Calculated properties

## C18H12Dy2O14 in P-1, (110) slab, outermost layer H (out of HO), subsurface O (out of HO), a half layer of H, H (out of HO), O (out of HO) and 2 C, from the bulk band edges
HSE06 results
remark: 4f levels left out
ionization energy: 7.68 eV